Formula & System & Theory & Remark & d_min(N–Ir), adsorbate N to surface Ir [Å] & Maximum N-H bond length within the adsorbate [Å] \\
\hline
NH3/Ir(211) with 1.6 acac nm⁻² preadsorbed & 1.82 nm² cell, acac: acetylacetonate & rev-vdW-DF2 & the layer rearranges into a lower form than its reference; the search may have missed a lower arrangement of the layer & 2.15 & 1.03 \\